First-principles data

beta-titanium(III) chloride, neutral interstitial chlorine (Cl<sub>i</sub>), Ti-rich environment, 24 atoms per supercell / LDA (remark: doubtful: it includes the strain energy of another functional's geometry) / formation energy 2.04 eV
GeSiO4 (P21), neutral Ge-on-Si antisite, 24-atom cell, from the pure elements / MACE-MPA-0 (machine-learned potential) / formation energy 3.64 eV
MoFe<sub>2</sub>Al (I4/mmm, tetragonal), neutral aluminum monovacancy (V<sub>Al</sub>), pure-element reservoirs, 32-atom supercell / SevenNet-l3i5 (machine-learned potential) (remark: doubtful) / formation energy 2.74 eV
AgCu<sub>2</sub>Sn (Cmcm, orthorhombic), neutral antisite silver on the copper sublattice (Ag<sub>Cu</sub>), pure-element reservoirs, 32-atom supercell / GGA-PBEsol / formation energy 0.09 eV